First-principles data

* Ir (iridium) (#225), Al-F complex (substitutional Al and off-center substitutional F on two Ir sites), supercell of 108 sites, pair distance 4.41 Å, ideal sites 4.72 Å apart, 1 shared host neighbour, F with 3 neighbouring Ir: r2SCAN meta-GGA nearest F–Ir separation 2.24 Å, F off-site displacement 0.70 Å